{"compound": "TiNb2Ir3", "space_group": "Cmmm", "method": "r2SCAN", "unscreened free-electron (Drude) plasma energy [eV]": 5.44, "lowest unscreened intraband plasma energy over electric-field directions [eV]": 4.26, "lowest volume plasmon energy Ep [eV]": 13.03, "solar absorptance at zero transmittance [%]": 39, "T_vis of a 10 nm film [%]": 13, "width of the hyperbolic frequency range [eV]": 0.00}
{"compound": "η-OTi₃Zn₃", "method": "r2SCAN", "ε″ (interband, 3 eV)": 16, "ε″ (interband, 5 eV)": 9.4}
{"compound": "CaGa₂Si₂", "space_group": "P3̄m1, trigonal", "method": "r2SCAN", "volume [A^3/atom]": 20.9}
{"compound": "Li₂Se₃Zr", "space_group": "C2/m, monoclinic", "method": "r2SCAN", "11 component of the elastic stiffness tensor in Voigt notation [GPa]": 91.4, "12 component of the elastic stiffness tensor in Voigt notation [GPa]": 25.0, "13 component of the elastic stiffness tensor in Voigt notation [GPa]": 18.8, "22 component of the elastic stiffness tensor in Voigt notation [GPa]": 92.7, "23 component of the elastic stiffness tensor in Voigt notation [GPa]": 18.7, "33 component of the elastic stiffness tensor in Voigt notation [GPa]": 75.7}
{"compound": "Ni₃O₈Te", "space_group": "P2, monoclinic", "method": "r²SCAN+U", "PDOS(EF) of nickel 3d orbitals per eV per atom of Ni": 0.035, "PDOS(EF) of tellurium 5s orbitals per eV per atom of Te": 0.00, "PDOS(EF) of tellurium 5p orbitals per eV per atom of Te": 0.002, "PDOS(EF) of oxygen 2p orbitals per eV per atom of O": 0.030}
{"compound": "Ca2Rh2AsP", "space_group": "Pmc21", "method": "r2SCAN", "maximum ρλ over the transport axes [×10⁻¹⁶ Ω m²]": 42.8}
{"compound": "NiPdAlF6", "space_group": "C2/c", "method": "r²SCAN+U", "11 component of the elastic stiffness tensor in Voigt notation [GPa]": 128, "12 component of the elastic stiffness tensor in Voigt notation [GPa]": 70.6, "13 component of the elastic stiffness tensor in Voigt notation [GPa]": 46.4, "22 component of the elastic stiffness tensor in Voigt notation [GPa]": 114, "23 component of the elastic stiffness tensor in Voigt notation [GPa]": 37.8, "33 component of the elastic stiffness tensor in Voigt notation [GPa]": 58.6}
{"compound": "C₃H₁₂NNaO₈P₂", "space_group": "P1̄, triclinic", "method": "r²SCAN+rVV10", "nearest-neighbour bond length d(O–H) [Å]": 0.98, "nearest-neighbour bond length d(N–H) [Å]": 1.03, "nearest-neighbour bond length d(C–H) [Å]": 1.09, "nearest-neighbour bond length d(C–O) [Å]": 1.43, "nearest-neighbour bond length d(P–O) [Å]": 1.50, "nearest-neighbour bond length d(Na–O) [Å]": 2.25}
{"compound": "O₇P₂V", "space_group": "Fdd2, orthorhombic", "method": "HSE06", "magnitude of the largest V magnetic moment within atomic spheres [μB]": 0.71, "magnitude of the largest O magnetic moment within atomic spheres [μB]": 0.12}
{"compound": "AlF₈Mg₂Na", "space_group": "Cmmm, orthorhombic", "method": "HSE06", "theoretical band-gap energy [eV]": 9.28}
{"compound": "Cu₇Si₂Zn", "space_group": "I4/mmm, tetragonal", "method": "r2SCAN", "unscreened free-electron (Drude) plasma energy [eV]": 7.02, "lowest unscreened intraband plasma energy over electric-field directions [eV]": 4.94, "lowest volume plasmon energy Ep [eV]": 15.42, "−ε1/ε2 at 633 nm": 2.4, "solar absorptance at zero transmittance [%]": 22, "T_vis of a 10 nm film [%]": 42}
{"compound": "BaCr₂O₈Pa", "space_group": "P1̄, triclinic", "method": "r²SCAN+U", "E_above_hull [meV atom⁻¹]": 196, "ρ_calc [g cm⁻³]": 4.72, "SOC-corrected formation energy [eV atom⁻¹]": -2.721}